We ran r2SCAN + transition-state theory with a kT/h prefactor on a silicon dangling bond with one oxygen and two silicon neighbors close to the interface of a HfO₂/SiO₂ bilayer on Si(001) (model 2) (0.5 Å into the Si from interface 4, the lower (001) face of Si against SiO2, total charge -1, reaction: Si-H → H in one of that atom's back bonds) (remark: one path at one site in one model; a carrier stays in the bands, so the reacting atoms have another charge; the same calculation in HSE06 missed its lab check) and found that its log10 of the zero-point-corrected forward rate per second (at 125 °C) is -11.2 and its log10 of the zero-point-corrected forward rate per second (at 400 °C) is -1.1.
We ran RPBE//rev-vdW-DF2 on Ta(CH₃)₃Cl₂* → Ta(CH₃)₃Cl* + Cl* over Al-terminated Al₃Ta(110) in the presence of 7.2 CH₃ per nm² (surface cell area 1.4 nm²) (remark: the layer has a lower arrangement that the search missed; only an estimate, as no saddle converged; the reactant is unbound in this method, so this means little) and found that its activation barrier from the adsorbed reactant is 2.84 eV.
When antipolar orthorhombic (Pbca) HfO2 with Sc on 6.25% of the cation sites and compensating vacancies on 1.56% of the O sites (clamped to the polar phase's (111) plane at -1% biaxial strain, in its own lowest orientation, one quasi-random Hf30Sc2O63 cell) is calculated with r2SCAN meta-GGA (remark: not checked against measurements), the energy relative to the polar Pca21 film is -16.6 meV per formula unit.
We ran HSE06 hybrid DFT on C on Sb's site in stibnite Sb2S3 (Pnma) (on the 4c site with 5 S neighbours at a mean 2.70 Å) and found that its distance from the C atom to its nearest neighbour, S (charge +1) is 1.69 Å, its displacement of the C atom from the lattice site (charge +1) is 1.35 Å, its distance from the C atom to its nearest neighbour, S (charge 0) is 1.73 Å, its displacement of the C atom from the lattice site (charge 0) is 1.25 Å, its distance from the C atom to its nearest neighbour, S (charge -1) is 1.72 Å and its displacement of the C atom from the lattice site (charge -1) is 1.12 Å.